LAK run on WSiC2 in #156 (remark: doubtful: it includes the strain energy of another functional's geometry) finished: formation energy = 0.21 eV/atom
r2SCAN+D3(BJ) run on Hf3NbS8 in #10 finished: formation energy = -1.70 eV/atom
r2SCAN run on SrAg2ZrS4 in #35 finished: formation energy = -1.32 eV/atom
PBE+U run on NaCoInF6 in P321 finished: formation energy = -2.72 eV/atom
PBE run on Sr2PbZrO6 in #225 (remark: doubtful: it includes the strain energy of another functional's geometry) finished: formation energy = -2.41 eV/atom
PW91 run on BaGeCO in #156 finished: formation energy = -0.61 eV/atom
PET-OMat-S (machine-learned potential) run on ordered Ge1.5Si1.5N4 in #166 finished: formation energy = -0.43 eV/atom
MACE-MPA-0 (machine-learned potential) run on SnHg2Zn2S5 in Imm2 finished: formation energy = -0.40 eV/atom
PBEsol run on ordered Cd0.875Zn0.125Te in #156 finished: formation energy = -0.37 eV/atom
revTPSS run on HfZr2TiSi4 in #6 (remark: doubtful: it includes the strain energy of another functional's geometry) finished: formation energy = -0.98 eV/atom
MACE-MPA-0 (machine-learned potential) run on SrPbNd4O8 in #38 finished: formation energy = -3.01 eV/atom
PBE run on HfVS4 in R-3m (remark: doubtful: it includes the strain energy of another functional's geometry) finished: formation energy = -0.82 eV/atom
PBE run on HfZrCN in #6 (remark: doubtful: it includes the strain energy of another functional's geometry) finished: formation energy = -1.50 eV/atom
PBEsol run on Ge2ZrTiO6 in #123 finished: formation energy = -2.09 eV/atom
TPSS run on germanium nitride in #220 (remark: doubtful: it includes the strain energy of another functional's geometry) finished: formation energy = 0.06 eV/atom [measured: Ge3N4 (phase not stated): formation enthalpy = -15.7 kcal/mol (298 K)]
PET-OMat-S (machine-learned potential) run on PtCo3Si4 in #99 finished: formation energy = -0.43 eV/atom